- monoclinic VTi2HfN4 (#8), in the HfZr2VN4 lattice: DFT-HSE06 net magnetization 0.0 μB per atom